HSE run on monoclinic Ba2Ca2Zn2AsPBi2 (space group Cm), at 3 GPa finished: computed band gap = 0.7 eV
HSE run on tetragonal PrSCl (space group P4/nmm), +3.6% shear strain between [110] and [001] finished: computed band gap = 1.7 eV
HSEsol run on hexagonal Ta4SnC2Se (space group P-6m2) finished: computed band gap = 0.0 eV
vdW-DF run on hexagonal Co-Rh-Ni compound Co4RhNi (space group P-6m2) finished: computed band gap = 0.0 eV
AM05 run on trigonal Ca-Y-Au-Sn compound CaYAu2Sn2 (space group P-3m1) finished: computed band gap = 0.0 eV
HSE03 run on In2Te3 (space group Imm2) finished: computed band gap = 0.8 eV [lab value: In2Te3 (α, F-43m): band gap = 1.1 eV (298 K)]
r²SCAN run on orthorhombic In3AlP2Sb2 (space group Amm2), +2% uniaxial strain along [100] finished: computed band gap = 0.3 eV
M06-2X run on LaYO3 (space group R-3), R-3 order with 56% unlike pairs (remark: doubtful: a label or description may not fit the structure that was computed) finished: computed band gap = 7.9 eV
vdW-DF3-opt1 run on Mg2Al2S3Te2 (space group P-3m1) finished: computed band gap = 2.3 eV
evGW@r2SCAN run on monoclinic Ga2AlPS3 (space group Cm) finished: computed band gap = 3.0 eV
rMS-RPBEl run on rhombohedral Cr2CdC (chromium cadmium carbide) (space group R3m) finished: computed band gap = 0.0 eV
HSE run on orthorhombic Sr-Al-Sn compound Sr4Al5Sn (space group Amm2) finished: computed band gap = 0.0 eV
r²SCAN run on orthorhombic C2As2Te3 (space group Pnma) finished: computed band gap = 0.4 eV
HSE run on trigonal SrRuCoO6 (strontium ruthenium cobalt oxide) (space group P-31m) finished: computed band gap = 0.0 eV
HSE run on monoclinic Fe-Pd compound Fe3Pd8 (space group C2/m) finished: computed band gap = 0.0 eV
HSE run on monoclinic MoNbAs3 (molybdenum niobium arsenide) (space group C2/m), -2.4% biaxial strain in the (100) plane finished: computed band gap = 0.0 eV